Computed values

According to r2SCAN, a neutral V_{Ni} center in tetragonal ScRh2NiB (P4/mmm) (30-atom supercell) has an average outward movement of the atoms coordinating the defect site of -0.351 Å and a maximum displacement of a host atom from its unrelaxed position of 0.351 Å.
According to r2SCAN, a neutral V_{Mo} center in tetragonal WMoSi2 (P4mm) (32-atom supercell) has an average outward movement of the atoms coordinating the defect site of -0.036 Å and a maximum displacement of a host atom from its unrelaxed position of 0.123 Å.
According to r2SCAN+D3(BJ), a neutral Cl vacancy in ZrCl2I2 (P2/c) (30-atom cell) has an average outward movement of the atoms coordinating the defect site of 0.244 Å and a maximum displacement of a host atom from its unrelaxed position of 0.263 Å.
According to r2SCAN, a neutral V_{Te} center (site 2 of 5) in monoclinic Zn6STe5 (Pm) (24-atom supercell) has an average outward movement of the atoms coordinating the defect site of -0.137 Å and a maximum displacement of a host atom from its unrelaxed position of 1.299 Å.